At the PET-OMat-S (machine-learned potential) level, TiRu3Al2 (P-3m1, #164) shows a formation energy of -0.71 eV per atom.
At the PBEsol level, WMoCo6 (P-6m2) shows a formation energy of -0.12 eV per atom.
According to MACE-MPA-0 (machine-learned potential), Hf2TiNiSi4 (Pm, #6) has a formation energy of -0.60 eV per atom.
According to SCAN, cubic BaTiO3 (Pm-3m) (remark: doubtful: it includes the strain energy of another functional's geometry) has a formation energy of -3.44 eV per atom. In the lab, BaTiO3 (P4mm) shows a formation enthalpy of -1659.8 kJ/mol (298 K).
According to SevenNet-l3i5 (machine-learned potential), AgHF2 (R-3m, #166) has a formation energy of -1.33 eV per atom.
According to AM05, TiHfCN (P4/mmm, #123) (remark: doubtful: it includes the strain energy of another functional's geometry) has a formation energy of -1.40 eV per atom.
According to PBE, MgNiF4 (Cmmm, #65) (remark: doubtful: it includes the strain energy of another functional's geometry) has a formation energy of -2.65 eV per atom.
According to WC, In2ClBr (R-3m) has a formation energy of -0.84 eV per atom.